Within HSE, a Va_As (q = 0) center (site 4 of 7) in In₃Al₄As₇ (Cm) (relative to the pure elements, supercell of 42 atoms) (remark: doubtful: it includes the strain energy of another functional's geometry) is found to have a formation energy E_f of 4.10 eV.
A neutral N vacancy (site 8 of 8) in In6GaAlN8 (Pm) (32-atom cell, from the pure elements) was studied in PET-OMat-S (machine-learned potential), where its formation energy E_f equals 0.98 eV.
A neutral K vacancy in KB2TaO6 (Pmn21) (40-atom cell, from the pure elements) was studied in GGA-PBEsol, where its formation energy E_f equals 4.95 eV.
A Siᵢ (q = 0) center in Sc₃Si₅ (P31m) (24-atom supercell, Sc-rich conditions) was studied in MACE-MPA-0 (machine-learned potential), where its formation energy E_f equals 2.34 eV.
A Va_O (q = 0) center (next to 4 Li and 2 Np) in Li₄NpO₅ (I4/m) (relative to the pure elements, supercell of 30 atoms) was studied in r²SCAN (remark: doubtful: it includes the strain energy of another functional's geometry), where its formation energy E_f equals 5.30 eV.
Within HSE, a Co_Si (q = 0) center in HfCoSi (Pnma) (relative to the pure elements, supercell of 24 atoms) (remark: doubtful: it includes the strain energy of another functional's geometry) is found to have a formation energy E_f of 3.18 eV.
A Sn_Rh (q = 0) center (10-fold site) in Rh₅Sn₇ (I4mm) (36-atom supercell, Sn-rich conditions) was studied in PET-OMAD-S (machine-learned potential), where its formation energy E_f equals 0.84 eV.
A Va_Sn (q = 0) center in ZnSnSiO₅ (Amm2) (relative to the pure elements, supercell of 48 atoms) was studied in GGA-PBEsol, where its formation energy E_f equals 8.65 eV.
A Va_Ce (q = 0) center (20-fold site) in CeNiB₄ (I4/mmm) (relative to the pure elements, supercell of 24 atoms) was studied in SevenNet-0 (machine-learned potential), where its formation energy E_f equals 4.87 eV.
Within LDA, a Va_I (q = 0) center (next to 3 In, 1 Rb and 2 Tl) in RbTlIn₂I₄ (P2/m) (relative to the pure elements, supercell of 32 atoms) (remark: doubtful: it includes the strain energy of another functional's geometry) is found to have a formation energy E_f of 3.57 eV.
An Al_Ga (q = 0) center (site 1 of 5) in Ga₅AlAs₅Sb (Pm) (relative to the pure elements, supercell of 24 atoms) was studied in SevenNet-0 (machine-learned potential), where its formation energy E_f equals -0.29 eV.
Within HSE, a Snᵢ (q = 0) center in Li₂SnGeS₄ (Cm) (relative to the pure elements, supercell of 32 atoms) is found to have a formation energy E_f of 2.48 eV.
Within r²SCAN, a Va_N (q = 0) center (site 1 of 3) in Ti₈C₃N₅ (P-1) (relative to the pure elements, supercell of 32 atoms) is found to have a formation energy E_f of 3.08 eV.
Within GGA-PBEsol, a Rh_Cr (q = 0) center in CrFe₄Rh (F-43m) (relative to the pure elements, supercell of 24 atoms) (remark: doubtful) is found to have a formation energy E_f of -0.06 eV.
A neutral Ga-on-Pd antisite in HfRuPdGa (I-4m2) (32-atom cell, from the pure elements) was studied in HSE (remark: doubtful: it includes the strain energy of another functional's geometry), where its formation energy E_f equals 2.18 eV.
A Va_Se (q = 0) center in β-InSe (32-atom supercell, Se-rich conditions) was studied in rev-vdW-DF2, where its formation energy E_f equals 2.21 eV.